[DFT-LDA] Rh2Cu3 (space group I4/mmm, tetragonal): calculated bandgap energy = 0.00 eV
[evGW0@r2SCAN] CaY2SnO6 (space group R3, rhombohedral): calculated bandgap energy = 5.80 eV